DFT results

triclinic SrAs2P [#2] by DFT-r2SCAN -> calculated band gap 0.0 eV
monoclinic Nb6C5 by phonons alone in r2SCAN, at 300 K -> mean free path of conduction electrons at 300 K with the r2SCAN meta-GGA 5.6 nm